compound  symmetry  functional  result
Li2AlSn  P4/mmm  r2SCAN meta-GGA  crystal density 3.65 g/cc; E_compound − E_competing phases 73 meV per atom; energy of cohesion 2.74 eV atom⁻¹; total DOS at the Fermi energy 0.30 per eV per atom
CaPb2Cl6  P-62m  r²SCAN+rVV10  crystal density 5.17 g/cc; E_compound − E_competing phases 16 meV per atom; energy of cohesion 3.71 eV atom⁻¹